[transition-state theory on rev-vdW-DF2//r2SCAN+rVV10] non-crystalline Si3N4 with 4.3 surface NH2 and 4.3 surface NH per square nanometer, reaction [C2H4S2]H* + Ru(EtCp)2 → [C2H4S2]Ru(EtCp)* + EtCpH (Ru(EtCp)2 = bis(ethylcyclopentadienyl)ruthenium) at a full inhibitor layer of 1,2-ethanedithiol (bound by ethanedithiol + NH2* → C2H5S2* + NH3; 3.4 per nm²), 1.16 nm² cell, gas at 10 Pa (remark: not checked against measurements; crowded by its periodic images; its edge-sharing tetrahedra may be unusually reactive; one patch of a glass that a learned potential made; the reference layer relaxed to a lower form; the slab has a lower form; with estimated vibrations): log10 of the net rate per site in s⁻¹ at 150 °C, ignoring competing reactions = -11.7, log10 of the net rate per site in s⁻¹ at 250 °C, ignoring competing reactions = -9.6, log10 of the net rate per site in s⁻¹ at 350 °C, ignoring competing reactions = -8.1
[transition-state theory on optB88-vdW//r2SCAN+rVV10] clean (0001) surface of ruthenium, reaction [C4H9S]* + TiI4 → I* + [C4H9S]TiI3 at a full inhibitor layer of butanethiol (bound by BuSH → C4H9S* + ½ H2; 5.7 per nm²), less one molecule per cell,, 1.57 nm² cell, gas at 10 Pa (remark: not checked against measurements; from a constrained structure, not a true saddle; the adsorbed precursor is ionized, so this holds only at about one per cell; the products lie above the transition state; the separated products may be too high; the top may be a constrained point on the way into the layer; with estimated vibrations): log10 of the net rate per site in s⁻¹ at 250 °C, ignoring competing reactions = -1.6, log10 of the net rate per site in s⁻¹ at 400 °C, ignoring competing reactions = -1.4, log10 of the net rate per site in s⁻¹ at 550 °C, ignoring competing reactions = -1.3